Simulation summary

bare Si(100), with buckled dimers (p(2×2)), surface Si atom (bonded to 3 Si, and to O of the adsorbate; 0.3 Å below the adsorbate-free surface's top heavy atom) beside the adsorbed product of the step MoO2Cl2 → MoO2Cl* + Cl*, coverage 0.85 per nm² by HSE06 ΔSCF on r²SCAN+rVV10 geometries (remark: its lab check passed, but had no case like this; the product may have lower forms; less sure, as electrons probably drifted into a level that the hole pulls down) → core-level Si 2p3/2 binding energy (from the vacuum level of the adsorbate-free surface, calibrated to one measured line) 105.14 eV, core-level Si 2p3/2 binding-energy shift (relative to the substrate's own line) 0.84 eV
a free-standing (100) film of 7 cation layers cut from monoclinic (P21/c) Hf0.5Zr0.5O2, Hf and Zr in alternate planes, bare by r²SCAN+rVV10 (remark: not checked against measurements) → effective coordination number in cation layer 1 (counted from the face with the higher vacuum level) 5.2, effective coordination number in cation layer 2 (counted from the face with the higher vacuum level) 6.7, effective coordination number in cation layer 3 (counted from the face with the higher vacuum level) 6.8, effective coordination number in cation layer 4 (counted from the face with the higher vacuum level) 6.8, effective coordination number in cation layer 5 (counted from the face with the higher vacuum level) 6.8, effective coordination number in cation layer 6 (counted from the face with the higher vacuum level) 6.8
gas-phase reaction Si(allyl)H3 → SiH3 + allyl by r²SCAN-D4//PBE0-D3(BJ) (remark: not checked against measurements) → bond dissociation enthalpy at 298 K 263.6 kJ/mol
gaseous SnCl2(C2H4)⁻, doublet, in loosely held pieces, anion of: dichloro(ethylene)tin by ωB97X-D3(BJ) → Hirshfeld charge on the Sn atom -0.12 e, Hirshfeld charge on each Cl atom -0.39 e, Hirshfeld spin population on the Sn atom 0.88, Hirshfeld spin population on each Cl atom 0.06